First-principles data

Task: estimate the HSE06+D3(BJ) result for I8Br3Cl in P1.
Answer: formation energy -0.43 eV per atom